Computed values

Crystal, Case, Theory, Remark, Passivation reaction energy (negative if exothermic) exchanging atoms with O2 molecules and grey As (Fermi level at mid-gap of In0.5Ga0.5As) [eV]
As dangling bond (backed by two Ga and one In) with O in place of the As near the interface of Al2O3 on In0.5Ga0.5As(110), "1.0-Å depth in In0.5Ga0.5As relative to interface 2, where the lower (110) face of In0.5Ga0.5As meets Al2O3", r2SCAN meta-GGA, one site in one model; a nearby site is lower; a lower state of another sort isn't counted; includes a wider rearrangement of the stack; not checked against measurements, -2.30